K8Ag2Au2BiSb3 (Cm) | PBE | electron effective mass: 0.40 m_e
Sr2Pb2ZrSnTi2O12 (I4mm) | PBEsol (remark: doubtful) | electron effective mass: 0.72 m_e
Sb2Ge2Se5 (P-3m1) | r2SCAN | electron effective mass: 0.15 m_e
Al5P3As2 (Imm2) | PBE (remark: doubtful) | electron effective mass: 0.33 m_e
Tl9Sb2AsS9 (P3m1) | PBE | electron effective mass: 0.56 m_e
CsK3Pt2C4 (P3m1) | r2SCAN | electron effective mass: 0.31 m_e
MgGe2O5 (Cmcm) | PBE | electron effective mass: 0.29 m_e
KSbSe2 (P2/c) | PBE | electron effective mass: 0.39 m_e